Simulation summary

## tetragonal Zr₂ZnIn (I4/mmm, no. 139), (100) slab, 10.8 Å slab
r²SCAN results
theoretical band gap E_g: 0.0 eV

## TaS2H (R3m), sheet, 2 layers
SCAN results
theoretical band gap E_g: 2.5 eV

## monoclinic HfZr₅N₅ (C2/m, no. 12), (100) slab, 9.6 Å slab
BEEF-vdW results
theoretical band gap E_g: 0.0 eV

## tetragonal Sc₅PtAu₄ (P4/mmm, no. 123)
HSE03 results
theoretical band gap E_g: 0.0 eV

## triclinic ordered GaAs₀.₂₅P₀.₂₅Sb₀.₅ (P1̄, no. 2)
vdW-DF2 results
theoretical band gap E_g: 0.0 eV

## orthorhombic HfZrCoNi (Amm2, no. 38), (110) slab, 7.6 Å slab
mBEEF results
theoretical band gap E_g: 0.0 eV

## tetragonal CeCo₂Ge₂ (I4/mmm, no. 139)
rMS-RPBEl results
theoretical band gap E_g: 0.0 eV

## rhombohedral Ca₂Mg₄Zn (R3̄m, no. 166), (0001) slab, 14.8 Å slab
HSEsol results
theoretical band gap E_g: 0.0 eV

## orthorhombic Mn₂Co₃Si (Cmmm, no. 65)
HISS results
theoretical band gap E_g: 0.0 eV

## tetragonal Ti₄SiBi₂ (I4/mcm, no. 140), (101) slab, 4.4 Å slab
PBEsol results
theoretical band gap E_g: 0.0 eV

## tetragonal Sr₃BiS₄ (I4/mmm, no. 139), (100) slab, 12.0 Å slab
PBEsol results
theoretical band gap E_g: 0.0 eV

## orthorhombic LaSnO₂Br (Fmm2, no. 42)
HSE06 results
theoretical band gap E_g: 3.1 eV

## orthorhombic ordered CsMg₀.₅Zn₀.₅AgS₂ (C222, no. 21)
DD-RSH-CAM results
theoretical band gap E_g: 4.0 eV

## triclinic ordered Au₂C₃Se₁.₅S₁.₅ (P1, no. 1)
PBEsol results
theoretical band gap E_g: 0.3 eV

## tetragonal ScPd₄As₂ (P4₂/mnm, no. 136)
HSE06 results
theoretical band gap E_g: 0.0 eV

## trigonal Pt₂Ag (P3̄m1, no. 164)
HSE06 results
theoretical band gap E_g: 0.0 eV

## rhombohedral Ga₄BP₅ (R3m, no. 160), (112̄0) slab, 3.7 Å slab
LDA results
theoretical band gap E_g: 1.6 eV

## tetragonal HfZr₂NbN₄ (P4/mmm, no. 123), (110) slab, 11.2 Å slab
HSE06 results
theoretical band gap E_g: 0.0 eV

## monoclinic PtTa₂Se₆ (C2/m, no. 12)
HSE06+D3(BJ) results
theoretical band gap E_g: 0.0 eV

## Ti2RuAu (P4/mmm)
HSE12s+SOC results
theoretical band gap E_g: 0.0 eV

## hexagonal CaMg₆Gd (P6̄m2, no. 187)
r²SCAN results
theoretical band gap E_g: 0.0 eV

## tetragonal BaNiSi (P4/nmm, no. 129), (100) slab, 6.0 Å slab
HSE06 results
theoretical band gap E_g: 0.0 eV

## lithium metaplumbate, (010) slab, roughly 14 Å in thickness, outermost Pb sites occupied by Sn
HISS+SOC results
theoretical band gap E_g: 3.1 eV

## HfAs (Cmcm), (010) surface, 9.7 Å film
r2SCAN+SOC results
theoretical band gap E_g: 0.0 eV